r2SCAN predicts that Fe$_2$Ni$_5$Pt$_4$ (C2/m, No. 12) has a N(E$_F$) including spin-orbit coupling of 0.82 per eV per atom and a binding energy per atom relative to free atoms (SOC included) of 4.94 eV atom⁻¹.
r2SCAN predicts that Pt$_4$AgBi (F$\bar{4}$3m, No. 216) has a heat of formation of -0.05 eV atom⁻¹.
r²SCAN+rVV10 predicts that the 237Np Mössbauer spectrum of K3BiNp2Se6 (C2/m) has an isomer shift (IS) at the Np site relative to NpAl$_2$ of 24 mm/s.
r2SCAN gives La$_8$Au$_2$C (C2/m, No. 12) a bulk modulus B$_0$ of 27 GPa.
r2SCAN predicts that MnNi$_2$CuN (P4/mmm, No. 123) has a lightness in the CIE L*a*b* color space of 74, an a* value of 8, a b* (CIELAB color) of 5 and a C* of 9.
r2SCAN predicts that silver tetracyanoaurate (P2/c, No. 13) has an average volume of silver atoms by Bader partitioning of 21.6 Å3, an average volume of gold atoms by Bader partitioning of 20.7 Å3, an average volume of carbon atoms by Bader partitioning of 11.5 Å3 and an average volume of nitrogen atoms by Bader partitioning of 21.3 Å3.
r²SCAN+rVV10 gives C$_6$H$_2$O$_2$F$_4$ (P2$_1$/c, No. 14) a mean Bader charge on carbon atoms of 0.63 e, a mean Bader charge on hydrogen atoms of 0.65 e, a mean Bader charge on oxygen atoms of -1.19 e and a mean Bader charge on fluorine atoms of -0.67 e.
r²SCAN+U gives Sr$_4$Ca$_4$Mn$_7$TiO$_{24}$ (Cm, No. 8) a net magnetization of 0.07 μB per atom.
r2SCAN gives La$_2$Pd$_5$Sn (I4mm, No. 107) a product of resistivity and electron mean free path along the least favourable axis of 110 ×10⁻¹⁶ Ω m².
r²SCAN+U+rVV10 gives CsLaMnCl$_6$ (P312, No. 149) an energy above hull (E$_{hull}$) of 102 meV/atom and a ρ$_{calc}$ of 2.84 g cm⁻³.
r²SCAN+U predicts that manganostibite (Mn$_7$SbO$_8$(AsO$_4$)) has an abs(C$_Q$) for As of 11.3 MHz and a highest-frequency As NQR line of 5.72 MHz.
r2SCAN gives MgIn$_2$GeO$_6$ (R3, No. 146) an electron effective mass for density of states calculations of 0.26 m_e, an effective density of states in the conduction band at 300 K of 3.4e+18 cm⁻³, a spacing of the two lowest CBs of 3.03 eV, an effective mass of a hole (m*$_h$) of 3.1 m_e, a valence band DOS mass of 11 m_e and an effective DOS N$_v$ (T = 300 K) of 8.9e+20 cm⁻³.